DFT results

When a neutral v_V center in a sheet of VPO5 (28-atom supercell) is calculated with LDA (remark: doubtful), the electron affinity χ is 8.0 eV. We ran WC on the (11-20) facet of GaB3N3P (space group P3m1, no. 156) (film thickness 7.2 Å) and found that its electron affinity χ is 4.0 eV. We ran HSE06+D3(BJ) on a sheet of USeO5 (space group P21/m, no. 11) (thickness of 2 layers) and found that its electron affinity χ is 3.9 eV. We ran r2SCAN+D3(BJ) on a sheet of ZrSn3S7Se (space group Pm, no. 6) (thickness of 2 layers) and found that its electron affinity χ is 5.8 eV. We ran PBEsol on the (11-20) facet of CsSnSb (space group P63mc, no. 186) (film thickness 6.7 Å) and found that its electron affinity χ is 2.4 eV. We ran LDA+U on the (001) facet of Al2V2O7 (space group C2/c, no. 15) (film thickness 9.7 Å) and found that its electron affinity χ is 5.2 eV. When the (010) facet of Y3Sc2InN6 (space group Cmmm, no. 65) (film thickness 14.2 Å) is calculated with r²SCAN, the electron affinity χ is 2.8 eV. We ran LDA on a sheet of NbSe2Cl2 (space group P-1, no. 2) (1 ML) and found that its electron affinity χ is 4.3 eV. We ran r2SCAN+rVV10 on the (010) facet of KHO (space group P21/c, no. 14) (film thickness 3.9 Å) and found that its electron affinity χ is 0.8 eV. When the (010) facet of CuBiO2 (space group C2/m, no. 12) (film thickness 3.6 Å) is calculated with r2SCAN+D3(BJ), the electron affinity χ is 2.9 eV. We ran rVV10 on a sheet of GaAlSe3 (space group Cmc21, no. 36) (1 ML) and found that its electron affinity χ is 4.3 eV. We ran r2SCAN+D3(BJ) on a sheet of RhSbS3 (space group P21/m, no. 11) (thickness of 2 layers) and found that its electron affinity χ is 4.8 eV.